Calculated properties

surface reaction H₂O* + I* → HI* + OH* on an Al/Cu-terminated θ-CuAl₂(101) slab | RPBE//rev-vdW-DF2 (remark: not checked against measurements) | energy of reaction with all species adsorbed separately 0.81 eV